First-principles data

When a thin film exposing the (100) face of Mo2CoB2 (roughly 11 Å in thickness, outermost Co sites occupied by Fe) is calculated with DFT-r2SCAN, the net spin moment is 0.2 μB per atom.

When a (100) slab of Cd2SeTe (space group P4/nmm, #129) (film thickness 6.2 Å) is calculated with SCAN+rVV10, the workfunction is 5.0 eV.

We ran DFT-r2SCAN on Hg substituting for In (next to 5 In and 6 Pd) in PdIn (space group C2/m) (1 in 15) and found that its ΔE_sub is 0.8 eV.

When a silver dopant on a copper site in CuWO3F2 (space group P2_1/m, #11) (site fraction 1/4) is calculated with DFT-PBEsol, the ΔE_sub is 1.2 eV.